{"compound": "amorphous InGaZnO4", "system": "Ga atom (bonded to 4 O; 2.66 Å from the defect) at interstitial H (charge -1; as a hydroxyl; nearest metals In at 2.5 Å, Ga at 2.6 Å, Ga at 2.7 Å, In at 2.8 Å and Ga at 2.9 Å)", "method": "HSE06 on r2SCAN geometries", "remark": "such values missed their lab check; a learned potential made the glass; metals trap two of the electrons, and in HSE06 such forms are almost never as stable as charge +1", "C_Q (e²qQ/h) of ⁷¹Ga [MHz]": 27.3}